TaSiP in P4/nmm, (100) surface, 5.1 Å film
functional: r2SCAN+SOC
mean density of states in a window of roughly ±0.2 eV centred on EF: 0.738 states/eV per atom

MgCd7Se6Te2 in C2, Cl on the Se site (ClSe) (site 2 of 3), substituted fraction x = 1/18
functional: r²SCAN
unit-cell parameter a: 13.96 Å
length of lattice vector b: 6.235 Å
cell parameter along the c axis: 12.44 Å
⟨dNN⟩ (dopant site, 4-fold coordination): 2.824 Å
atomic volume change ΔΩ/Ω0: 0.945 %